Simulation summary

UPSe [P4/nmm]
functional: SevenNet-l3i5 (machine-learned potential)
C$_{11}$: 162.5 GPa
C$_{12}$: 81.17 GPa
C$_{13}$: 57.94 GPa
C$_{33}$: 126.2 GPa
C$_{44}$: -66.79 GPa

InBSbAs [Pmm2]
functional: r²SCAN+D4
density of states N(E) averaged over approximately E$_F$ ± 0.4 eV: 0.150 states/eV per atom

HfTi$_3$CN$_2$ [P1], -2.4% uniaxial strain along [100]
functional: r²SCAN+rVV10
density of states N(E) averaged over approximately E$_F$ ± 0.4 eV: 0.324 states/eV per atom

boron monoselenide (BSe) [R3m]
functional: HSE06
calculated bandgap energy: 2.68 eV

ordered Mg$_{0.8}$Zn$_{0.2}$S [R3m]
functional: LDA
calculated smallest valence-to-conduction band gap at the same k-point: 2.675 eV

LaMn$_3$O$_4$ [Pm$\bar{3}$n]
functional: r2SCAN
heat of formation: -2.17 eV per atom

LuAgS$_2$ [I4$_1$md], at 6 GPa
functional: WC
calculated smallest valence-to-conduction band gap at the same k-point: 2.308 eV

NaP3O8 [C2/m]
functional: LDA
calculated bandgap energy: 4.37 eV

ordered LaP$_{0.5}$As$_{0.5}$ [Imma]
functional: PET-OMat-S (machine-learned potential)
heat of formation: -1.57 eV per atom

V$_3$Mn$_2$ReCo$_3$Pt$_3$ [P$\bar{1}$], -1.5% biaxial strain in the (100) plane
functional: PBEsol
remark: doubtful
density of states N(E) averaged over approximately E$_F$ ± 0.4 eV: 0.810 states/eV per atom
spin polarisation near the Fermi level: -0.94 %
maximum site-projected spin moment: 2.046 Bohr magnetons
E$_{strain}$: 9.555 meV/atom
average in-plane stress (tensile positive): -8.514 GPa

RbBiCl$_6$ [R$\bar{3}$m]
functional: GW (G₀W₀@HSE06)
calculated bandgap energy: 3.48 eV

Ti$_2$Ir$_3$Ru$_3$ [P$\bar{3}$m1]
functional: vdW-DF-C09
density of states N(E) averaged over approximately E$_F$ ± 0.4 eV: 1.013 states/eV per atom

cobalt phosphosulfide (CoPS) [P2$_1$3]
functional: WC
mean atomic volume: 12.9 Å^3/atom

BaYSe$_2$H [P4/mmm], on the lattice of BaYSe2F
functional: r2SCAN
Hill-averaged shear modulus G$_H$: 29.43 GPa
Hill Young's modulus E$_H$: 72.98 GPa
C$_{11}$: 120.7 GPa
C$_{12}$: 29.46 GPa
C$_{13}$: 12.27 GPa

NiTi [P$\bar{3}$]
functional: r2SCAN
calculated bandgap energy: 0.00 eV
expt.: NiTi (austenite, Pm-3m): band gap 0 eV (metallic, no gap)

C$_7$H$_8$O$_2$Te [P$\bar{1}$], at 4 GPa
functional: rVV10
remark: without LO-TO splitting
highest-frequency Γ mode without LO–TO splitting: 3166 cm^-1